First-principles data

## Ag$_{5}$GeO$_{4}$ [P2$_{1}$/c]
HSE06 results
calculated least direct gap: 1.86 eV
calculated band gap with spin-orbit coupling: 1.67 eV

## AgMg2AlTe4 [I-42m]
HSE06 results
calculated least direct gap: 2.68 eV
calculated band gap with spin-orbit coupling: 2.45 eV
calculated least direct gap with spin-orbit coupling: 2.45 eV